Computed values

SnPb3Se4 in Pm-3m by GGA-PBEsol => crystal density 7.865 g/cm^3, ⟨dNN⟩ 3.032 Å, a-axis lattice constant 6.064 Å, Pb–neighbour distance averaged over the 6 closest atoms 3.032 Å, Sn–neighbour distance averaged over the 6 closest atoms 3.032 Å
Ba2YScSe5 in Cmc2_1 by r2SCAN meta-GGA => crystal density 4.989 g/cm^3, ⟨dNN⟩ 2.834 Å, a-axis lattice constant 4.361 Å, b-axis length 17.79 Å, unit-cell parameter c 13.79 Å, Sc–neighbour distance averaged over the 4 closest atoms 2.642 Å